Task: estimate the r²SCAN+rVV10//rev-vdW-DF2 result for Ir(CH$_2$CHCH$_2$)$_3$_ad → Ir(CH$_2$CHCH$_2$)$_2$(CH$_2$CHCH)_ad + H_ad on IrSi (011) (Si-terminated, axes b < a < c) (remark: the same calculation in rev-vdW-DF2 missed its lab check).
Answer: activation barrier relative to the adsorbed reactant 1.03 eV and E$_{TS}$ relative to the gas-phase reactant -1.60 eV

Q: What does binary-encounter-Bethe (BEB) theory on Hartree-Fock orbitals with an ωB97M-V threshold give for gaseous ReO2(NH2) (name: amidodioxorhenium) (remark: not checked against measurements; Hartree-Fock's electronic state may differ from DFT's)?
A: The k$_{iz}$ (Maxwellian, T$_e$ = 2 eV) is 2.1e-16 m³/s, the k$_{iz}$ (Maxwellian, T$_e$ = 3 eV) is 1.6e-15 m³/s, the k$_{iz}$ (Maxwellian, T$_e$ = 5 eV) is 1e-14 m³/s and the k$_{iz}$ (Maxwellian, T$_e$ = 10 eV) is 5.7e-14 m³/s.

Task: estimate the r²SCAN result for a nearest-neighbor $\mathrm{O_{N}}$–$\mathrm{V_{Si}}$ pair in Si$_2$N$_2$O (disilicon dinitride oxide) (Cmc2$_1$) (charge -1, atom: N with 1 N at 1.57 Å and 2 Si at 1.74 to 1.80 Å, 1.2 Å from the defect).
Answer: ground-state Bader charge of N -1.47 e and shift in the QTAIM atomic charge of N from its value in the defect-free crystal 0.84 e

Task: estimate the RPBE//rev-vdW-DF2 result for NbH on Si-terminated NbSi$_2$(10$\bar{1}$2) (remark: the same calculation in rev-vdW-DF2 missed its lab check; the surface itself rearranges).
Answer: ΔE$_f$ vs. Nb(s) and H$_2$(g) 0.02 eV

Task: estimate the RPBE result for the C11b WSi2(110) / 4 atomic planes of bcc Ta(110) / C11b WSi2(110) junction (listed from the bottom up, matched at 3:7:3 surface cells, strained by up to 1.9%, each crystal's close-packed rows turned from the last one's by 6° then 6°) (remark: the same calculation in r2SCAN missed its lab check; an idealized interface).
Answer: work of adhesion per unit area between tantalum and the upper WSi$_2$ crystal 4.04 J/m2

Q: What does rev-vdW-DF2 give for substitutional Ta at the Co site 0.9 Å below the Co/Si-terminated CoSi(100) surface (remark: this method missed its lab check on pure metals; the clean slab may be magnetic)?
A: The E$_{sub}$ (Ta from Ta(s), Co to FM Co(s)) is 0.94 eV.

Q: What does ωB97M-V without VV10//ωB97X-D3(BJ) give for gaseous Fe(acac)2 (name: bis(acetylacetonato)iron)?
A: The dipole moment μ is 0.01 D.

Task: estimate the rev-vdW-DF2 on r²SCAN+rVV10 geometries result for the reaction Si-Si + NH3 → Si-NH2 + H-Si of one molecule with one Si-Si bond in hydrogenated amorphous silicon, with 10% H (modelled as H12Si108) (at one 2.48 Å bond picked for a low transition state, with the attacked Si bonded to 1 H and 3 Si, and the leaving Si to 4 Si at angles of 101°, 118° and 126° to the bond) (remark: barely checked against measurements; a learned potential made the glass; other bonds change too; probably about 0.2 eV too low, to judge by coupled cluster on molecules; the highest of 2 saddles; includes the molecule's move from another atom, where it may react more easily).
Answer: transition-state energy above the molecule's lowest state beside the bond 1.46 eV